formula & case & functional & d_Cl–Al (3 nearest Al) [Å] & stretching force constant between chlorine and each of its 3 nearest aluminum atoms [eV/Å²] & Cl–Al distance (4th nearest Al atom) [Å] & Cl–Al stretching force constant for the 4th nearest Al atom [eV/Å²] \\
\hline
w-AlN & Cl$_{\mathrm{N}}$, defect charge of +2 & DFT (PBEsol) & 2.27 & 5.2 & 2.44 & 1.7 \\